Computed values

reaction Rh(MeCp)(chd)* → Rh(MeCp)* + chd* on Rh(211) precovered with 1.7 (MeCp) per nm², 1.78 nm² cell, chd: 1,3-cyclohexadiene / harmonic transition-state theory on r2SCAN+rVV10//rev-vdW-DF2 (remark: the same calculation in rev-vdW-DF2 missed its lab check on clean surfaces' barriers; the layer has a lower arrangement that the search missed; DFT didn't follow the whole path; the slab's lower magnetic state isn't used; may be too fast, as any rise to the separated fragments isn't counted) / log10 of the unblocked reaction probability per gas-surface encounter at 300 °C (no blocking by the layer): 0.0